First-principles data

| Compound | Symmetry | Functional | Result |
|---|---|---|---|
| VMn2Co | P4/mmm | DFT-r2SCAN | average atomic basin volume of vanadium from Bader analysis 11.4 Å3; average atomic basin volume of manganese from Bader analysis 12.7 Å3; average atomic basin volume of cobalt from Bader analysis 13.2 Å3 |
| ScZn2In | Amm2 | DFT-r2SCAN | average atomic basin volume of scandium from Bader analysis 12.2 Å3; average atomic basin volume of zinc from Bader analysis 18.6 Å3; average atomic basin volume of indium from Bader analysis 24.2 Å3 |
| C6H18Br4N2Po | Cc | r2SCAN+rVV10 | average atomic basin volume of nitrogen from Bader analysis 12.8 Å3; average atomic basin volume of hydrogen from Bader analysis 5.7 Å3; average atomic basin volume of carbon from Bader analysis 8.2 Å3; average atomic basin volume of polonium from Bader analysis 34.9 Å3; average atomic basin volume of bromine from Bader analysis 39.4 Å3 |
| BaMgPt2Ga2 intermetallic | P-3m1 | DFT-r2SCAN | average atomic basin volume of barium from Bader analysis 27.9 Å3; average atomic basin volume of magnesium from Bader analysis 5.7 Å3; average atomic basin volume of platinum from Bader analysis 29.7 Å3; average atomic basin volume of gallium from Bader analysis 17.9 Å3 |